| compound | space group | theory | result | measured |
|---|---|---|---|---|
| NiWO4 (nickel tungsten oxide) | I4_1md | r²SCAN+U | density 7.82 g cm⁻³; ΔE vs. competing phases 63 meV/atom | - |
| Na2AgSb (sodium silver antimonide) | P6_3/mmc | r²SCAN+rVV10 | net magnetization 0.00 μB per atom | - |
| Cs2BeMn2Te4 (cesium beryllium manganese telluride) | P4_2/nnm | r²SCAN+rVV10 | formation energy from the elements -0.86 eV/atom | - |
| Co9P (cobalt phosphide) | P4/m | PBE | formation energy from the elements -0.04 eV/atom | - |
| CaY2V2O8 (calcium yttrium vanadium oxide) | P-42_1m | r²SCAN+U | formation energy from the elements -3.20 eV/atom | - |
| BaEuSi4 (barium europium silicide) | P-3m1 | r2SCAN | maximum local moment m_max 6.75 Bohr magnetons; saturation magnetic polarisation Js 0.00 T; abs(P(EF)) 0.0 %; FM stabilisation energy against the most favourable competing order -2 meV per magnetic atom | - |
| PbNi2F6 (lead nickel fluoride) | Fm-3m | PBE | maximum local moment m_max 1.54 Bohr magnetons; saturation magnetic polarisation Js 0.00 T; FM stabilisation energy against the most favourable competing order -208 meV per magnetic atom | - |
| PBrCl8 | Cm | r²SCAN+rVV10 | net magnetization 0.00 μB per atom | - |
| BaAg2SnS4 (barium silver tin sulfide) | I222 | DD-r²SCANH with spin-orbit coupling | computed Eg 1.86 eV | band gap 1.88 eV (orthorhombic, single crystal) |
| AlSbO3 | R-3 | r²SCAN+rVV10 | computed Eg 3.08 eV | - |
| RbSbSe2 | C2/c | r²SCAN+rVV10 | net magnetization 0.00 μB per atom | - |
| rutile-type RuO2 | - | PBEsol | square-wire resistivity ρ (w = 8 nm, T = 300 K) 56.8 μΩ·cm | - |